Simulation summary

Ti4P3 (space group I-43d), neutral Ti vacancy, 28-atom cell, P-rich by HSE06 (remark: doubtful: it includes the strain energy of another functional's geometry) → formation energy -0.01 eV
Mg4Pd3In (space group #123), neutral magnesium-on-indium antisite, pure-element reservoirs, 32-atom supercell by HSE06 (remark: doubtful: it includes the strain energy of another functional's geometry) → formation energy 0.23 eV
H2CuFe2As2O10 (space group P-1), neutral O vacancy (next to 1 As and 1 Fe), 34-atom cell, from the pure elements by r2SCAN+rVV10 (remark: not the ground state; doubtful: it includes the strain energy of another functional's geometry) → formation energy 2.62 eV
SrAg6Sn2 (space group #123), neutral missing strontium atom, pure-element reservoirs, 36-atom supercell by r²SCAN (remark: doubtful) → formation energy 3.38 eV